{"compound": "densified amorphous SiO₂ network", "system": "one CO2 molecule, at one supercell's bottleneck, ringed by 8 Si and 8 O atoms and centred 1.85 Å from the nearest atom of the empty host, with a closest C–O contact of 2.39 Å", "method": "r2SCAN+rVV10", "remark": "not checked against measurements; the glass is a bond-switching model", "activation energy of permeability (peak of the lowest-barrier path across the glass, gas-phase reference) [eV]": 2.02, "overall diffusion barrier along the optimal minimum-energy path (MEP) through the glass, referenced to the lowest-energy site [eV]": 2.13, "zero-point energy (ZPE) correction to the energy barrier for permeation [eV]": 0.06}